First-principles data

Q: What does r2SCAN+rVV10 give for Pnma BiF3(101) on Fm-3m SrF2(111)?
A: The work of separation is 0.846 J/m², the shortest distance across is 2.31 Å and the interface dipole is 1.12 eV.

Q: What does r2SCAN+rVV10 give for LaRu2(110) covered by α-W(110)?
A: The work of separation is 5.01 J/m², the shortest distance across is 2.46 Å and the contact potential is 1.39 eV.

Q: What does r2SCAN+rVV10 give for AgAlSe2(110) covered by YN(100)?
A: The work of separation is 0.900 J/m², the shortest distance across is 1.90 Å and the interface dipole is -2.40 eV.

Q: What does r2SCAN+rVV10 give for IrP3(100) covered by SrBi2Ta2O9(100)?
A: The work of separation is 1.50 J/m², the shortest distance across is 1.59 Å and the interface dipole is 0.394 eV.

Task: estimate the r2SCAN+rVV10 result for WS2(0001) covered by Ti3B4(001) (remark: this method failed a lab check: work of separation).
Answer: work of separation 1.20 J/m²

Task: estimate the r2SCAN+rVV10 result for LaZn(110) covered by NbB(010).
Answer: work of separation 3.26 J/m², shortest distance across 2.60 Å and contact potential 1.23 eV

Task: estimate the r2SCAN+rVV10 result for cubic CdS(110) covered by monoclinic Al2O3(100), lattice match 2.
Answer: work of separation 0.334 J/m², shortest distance across 2.63 Å and interface dipole -0.247 eV

Q: What does r2SCAN+rVV10 give for BaSnF6(01-12) covered by cubic SrZrO3(110)?
A: The work of separation is 1.33 J/m², the shortest distance across is 1.94 Å and the interface dipole is 0.269 eV.

Q: What does r2SCAN+rVV10 give for P-6m2 WN(10-10) on Pm-3m HfRu(100)?
A: The work of separation is 4.29 J/m², the shortest distance across is 2.09 Å and the contact potential is 0.650 eV.

Q: What does r2SCAN+rVV10 give for K2Se(110) covered by BaO(100), lattice match 2?
A: The work of separation is 0.364 J/m², the shortest distance across is 2.87 Å and the interface dipole is -0.514 eV.

Task: estimate the r2SCAN+rVV10 result for PbS(111) covered by Ge2As2Te5(0001).
Answer: work of separation 0.343 J/m², shortest distance across 3.44 Å and interface dipole 0.434 eV

Q: What does r2SCAN+rVV10 give for ZnTe(100) covered by PtGeSe(010)?
A: The work of separation is 0.687 J/m², the shortest distance across is 2.55 Å and the interface dipole is 0.530 eV.